First-principles data

BaIrB [P4/nmm] by r2SCAN+rVV10 → Vzz at the Ba nucleus -15.6 ×10²¹ V/m², absolute value of eQV_zz/h at the barium nucleus 89.1 MHz, maximum barium nuclear quadrupole resonance (NQR) frequency 44.5 MHz, Vzz at the Ir nucleus 34.6 ×10²¹ V/m², electric field gradient asymmetry η at the iridium nucleus 0.00